Calculated properties

We ran r2SCAN+rVV10 and r2SCAN on AgInGeTe4 (space group I-4) and found that its elastic stiffness C11 is 47.2 GPa, its elastic stiffness C12 is 26.5 GPa, its elastic stiffness C13 is 25.3 GPa, its elastic stiffness C33 is 45.0 GPa, its elastic stiffness C44 is 22.0 GPa and its elastic stiffness C66 is 26.7 GPa.